Calculated properties

r2SCAN meta-GGA predicts that In2 Lu1 Y1 (space group Fm-3m, cubic) has a V/N of 25.6 Å3/atom.
HSE06@PBE predicts that yttrium niobate (space group Cmmm, orthorhombic) (at 1.5 GPa) has a calculated energy band gap of 4.32 eV. Measurements on YNbO4 (C2/c) at ambient pressure find an optical gap of 4.4 eV (luminescence excitation spectrum).